DFT results

* Cl-covered GaN(0001), θ = 0.75 per top Ga atom, one impact of a neutral 25 eV Xe atom, incident along the normal, on a line that passes 1.42 Å from Cl 1.8 Å above the top and 0.16 Å from Ga 0.1 Å below the top, slab at 0 K: r²SCAN molecular dynamics (remark: one trajectory, not a mean) highest single-atom chlorine recoil energy in the target 4.32 eV